With r²SCAN+rVV10, we obtain for a free-standing (001) film of 8 cation layers cut from tetragonal (P42/nmc) HfO2 (indexed on a 3.6 × 3.6 × 5.2 Å cell, with 2 H2O taken up on each face per 25 Å² cell) (remark: not checked against measurements; it may have no barrier to the lower form; only metastable) a change from the bulk in the spacing between cation layers 1 and 2 (counted from the surface, mean of both faces) of -1.2 %, a change from the bulk in the spacing between cation layers 2 and 3 (counted from the surface, mean of both faces) of -1.0 %, a change from the bulk in the spacing between cation layers 3 and 4 (counted from the surface, mean of both faces) of -0.6 % and a change from the bulk in the spacing between cation layers 4 and 5 (counted from the surface, mean of both faces) of -0.5 %. With r²SCAN+rVV10, we obtain for an isolated slab with 8 metal-atom layers built from bulk P21/c Hf0.5Zr0.5O2 in the (-101) orientation (ordering: alternating Hf/Zr planes, surface substitution: O → 2 F, substitutions per face per cell: 2, cell area: 35 Å²) (remark: not checked against measurements) a change from the bulk in the spacing between cation layers 1 and 2 (counted from the surface, mean of both faces) of 0.3 %, a change from the bulk in the spacing between cation layers 2 and 3 (counted from the surface, mean of both faces) of 0.8 %, a change from the bulk in the spacing between cation layers 3 and 4 (counted from the surface, mean of both faces) of 0.1 % and a change from the bulk in the spacing between cation layers 4 and 5 (counted from the surface, mean of both faces) of 0.6 %.